Calculated properties

formula & case & method & remark & Zn 2p3/2 chemical shift referenced to the substrate's own Zn 2p3/2 line [eV] & initial-state contribution to the Zn 2p3/2 core-level shift relative to the substrate peak [eV] & final-state term of ΔE$_B$(Zn 2p3/2) relative to the substrate peak [eV] \\
\hline
fluorinated ZnO(10$\bar{1}$0) surface of wurtzite, 11.9 F per nm² & surface Zn atom (bonded to 2 O and 2 F, and to Cl of the adsorbate; 2.6 Å below the adsorbate-free surface's top heavy atom) beside reacted TiCl4 (split into Cl3Ti (on F, O and Zn) and Cl (on Zn)), adsorbate coverage of 0.75 per nm² & r2SCAN ΔSCF on r2SCAN+rVV10 geometries & its lab check passed, but had no case like this; the surface is metastable, as it has a lower form; other products may be lower & 0.83 & 0.52 & 0.31 \\